Calculated properties

| formula | space group | case | theory | magnetic moment of Ga [μB] | relaxation volume [Å³] | shortest Ga-B distance [Å] |
|---|---|---|---|---|---|---|
| tantalum diboride | P6/mmm, hexagonal | one extra Ga atom, having taken the site of one B, which it pushed off | r2SCAN meta-GGA | 0 | 22.6 | 1.98 |